Calculated properties

Crystal	Theory	Remark	Activation barrier from the adsorbed reactant [eV]
cyclo[C(CH2CH2)CHCHCHCH]* → cyclo[C(CHCH2)CHCHCHCH]* + H* on Mo(110)	r2SCAN+rVV10//rev-vdW-DF2	the same calculation in rev-vdW-DF2 missed its lab check	0.11